r²SCAN predicts that Pt on Mo's site in amorphous MoN (mean over sites) (remark: not checked against measurements; a learned potential made the glass; sites were chosen for an easy hop of the host's atom) has a migration barrier into a neighboring Mo vacancy of 0.61 eV.
r²SCAN predicts that Zn_Mo substitutional defect in amorphous MoN (averaged over the different sites) (remark: not checked against measurements; a learned potential made the glass; other atoms move most in some hops; only 2 sites gave a value; sites were chosen for an easy hop of the host's atom) has a migration barrier into a neighboring Mo vacancy of 0.52 eV.